Calculated properties

Q: What does PBEsol give for LiPF4 [P-43m, #215]?
A: The hole mass (harmonic mean over directions) is 5.385 m_e.

Q: What does PBE+D3(BJ) give for LiYF2I2 [R3m, #160]?
A: The hole mass (harmonic mean over directions) is 0.759 m_e.

Task: estimate the PBE+D3(BJ) result for HgZnS2 [P6_3mc, #186] (+2.25% uniaxial strain along [1-100]).
Answer: hole mass (harmonic mean over directions) 0.225 m_e, energy relative to the unstrained cell 1.445 meV/atom and uniaxial stress, positive in tension 0.917 GPa

Q: What does PBE+rVV10L give for MgInS2I [P2/m, #10]?
A: The hole mass (harmonic mean over directions) is 0.489 m_e.

Q: What does LDA give for CdMgGa4O8 [F-43m] (remark: doubtful)?
A: The hole mass (harmonic mean over directions) is 2.555 m_e.

Task: estimate the PBEsol+D3(BJ) result for cuprite (dicopper oxide).
Answer: hole mass (harmonic mean over directions) 0.316 m_e
In experiments on it, the hole mass is 0.58 m_e (cyclotron resonance).

Q: What does MS2 give for potassium hexachloroniobate(V) [I-4m2, #119] (remark: doubtful)?
A: The hole mass (harmonic mean over directions) is 1.723 m_e.

Q: What does MS2 give for cubic perovskite lead metastannate (remark: doubtful)?
A: The hole mass (harmonic mean over directions) is 1.419 m_e.

Q: What does GLLB-SC give for calcium selenogallate [I-4, #82]?
A: The hole mass (harmonic mean over directions) is 1.329 m_e.

Q: What does PBE give for Li2CdSiSe4 [I-4]?
A: The hole mass (harmonic mean over directions) is 0.927 m_e.

Q: What does PBEsol give for ScGaAl2N4 [Pm, #6] (+4.5% biaxial strain in the (010) plane) (remark: doubtful)?
A: The hole mass (harmonic mean over directions) is 1.267 m_e.

Task: estimate the PBE+D3(BJ) result for antimony(III) selenide [Pnma, #62] (-1.5% uniaxial strain along [001]).
Answer: hole mass (harmonic mean over directions) 0.385 m_e, energy relative to the unstrained cell 0.929 meV/atom and uniaxial stress, positive in tension -0.731 GPa

Task: estimate the PBE result for Zn2SnSiO6 [R3, #146] (remark: doubtful).
Answer: hole mass (harmonic mean over directions) 2.103 m_e

Task: estimate the PBE result for Sr3HfTi2O9 [P4/mmm] (at 12 GPa) (remark: doubtful).
Answer: hole mass (harmonic mean over directions) 1.268 m_e

Q: What does PBE give for BaCdSn2O6 [R3, #146] (remark: doubtful)?
A: The hole mass (harmonic mean over directions) is 2.385 m_e.

Task: estimate the PBEsol result for BaPO3 [P2_1/c, #14].
Answer: hole mass (harmonic mean over directions) 3.093 m_e